{"compound": "PbBiPd14As4", "space_group": "Cmmm, orthorhombic", "method": "GGA-PBEsol", "average distance from Pb to its 12 nearest neighbors [angstrom]": 2.897}